gas-phase reaction CH3CH(CH3)CH(CH3)CH3 → 2 CH3CHCH3 by ωB97M(2)//PBE0-D3(BJ) (remark: not checked against measurements) -> ΔHr(T = 298 K) 356.9 kJ/mol
reactant complex (RC) for the insertion reaction InCl3 + SiF2 → In(SiClF2)Cl2 in the gas phase, spin multiplicity 1 by r2SCAN-D4//ωB97X-D3(BJ) (remark: not checked against measurements) -> enthalpy at 298 K with respect to the infinitely separated reactants -56.6 kJ/mol
amorphous 1:2:1 indium-gallium-zinc oxide, O atom (bonded to 1 Ga and 3 Zn at 1.92 to 2.05 Å), no defects, quench #1 by HSE06 on r2SCAN geometries (remark: such values missed their lab check; a learned potential made the glass) -> ¹⁷O quadrupole coupling C_Q (eQV_zz/h) 1.47 MHz
cleavage of the SiF-Si backbond by HF2⁻ in water at a corner of the H-capped Si10 cage model of Si(111), associative pathway, 3 additional explicit waters, etchant concentration 1 mol/L by ωB97M-V/SMD//B3LYP-D4 (remark: this method missed its lab check; no saddle was found, so a constrained structure stands in for it) -> G(TS2) − G(separated reactants) for the Si–Si bond-breaking step at 25 °C 72.5 kJ/mol